Simulation summary

According to r2SCAN, ScRu$_2$Ga in No. 123 has a wavelength (dip in reflectance) of 560 nm and a reflectance (dip in reflectance) of 32 %.